Formula & Space group & Method & Average volume per atom [Å^3/atom] \\
\hline
WPt & Pmma & LDA & 14.8 \\
Hg$_{2}$Pb$_{4}$S$_{3}$Se$_{2}$Te & C2, #5 & r²SCAN & 29.4 \\